Simulation summary

GaMnV (1 0 0) surface (I4mm), 11.8-Å-thick slab / DFT (PBEsol) (remark: doubtful) / specific surface energy 2.52 J/m^2
Al₄Mo₁₁Nb (Amm2), gallium atom occupying an aluminum lattice site (next to 11 Mo and 1 Nb), substituted fraction x = 1/8 / HSEsol / density of states N(E) averaged over approximately EF ± 0.4 eV 0.309 states/eV per atom
BiLiSr (1 0 0) surface (P4/nmm), 12.0-Å-thick slab / MVS / electron affinity χ 2.45 eV
Mg₃Rh₄Ti (R3̄m) / PET-OMAD-S (machine-learned potential) / arithmetic mean of the Voigt and Reuss shear moduli 70.03 GPa / isotropic Young's modulus in the Voigt–Reuss–Hill (VRH) scheme 180.2 GPa / C11 236.6 GPa / C12 95.04 GPa / C13 87.43 GPa / C33 251.3 GPa
B₂Pd₁₃ (P1̄) / r2SCAN+SOC / density of states N(E) averaged over approximately EF ± 0.4 eV 0.920 states/eV per atom
Au₈Ba₃Sn₃ (C2/m) / PET-OMat-S (machine-learned potential) / arithmetic mean of the Voigt and Reuss shear moduli 16.10 GPa / isotropic Young's modulus in the Voigt–Reuss–Hill (VRH) scheme 43.81 GPa / Poisson's ratio (Voigt–Reuss–Hill average) 0.360
NiSiTa (112̄0) surface (R3̄m), 7.7-Å-thick slab / hybrid DFT (HSE06) / workfunction 4.36 eV
NbO₄V (P6̄m2), neutral oxygen vacancy (4-fold site), cell size N_atoms = 24 / DFT-LDA / density of states N(E) averaged over approximately EF ± 0.4 eV 0.615 states/eV per atom / spin polarisation in the vicinity of the Fermi level 0.36 % / cell spin magnetic moment 0.752 Bohr magnetons / maximum site-projected spin moment 0.518 Bohr magnetons